First-principles data

We ran CAM-B3LYP on GaAl2B2P5 in #160 (constrained to the GaAl2B2As5 lattice) and found that its calculated smallest direct gap is 4.283 eV. When GaAl2P2Sb in #119 is calculated with DFT-HSE06, the calculated smallest direct gap is 1.774 eV. We ran TASK on K2LiTlCl6 in Fm-3m and found that its calculated smallest direct gap is 2.716 eV. When Si3Ge2Sn in #119 (uniaxial strain ∥ [001]: +1.2%) is calculated with DFT-HSE06, the calculated smallest direct gap is 0.830 eV.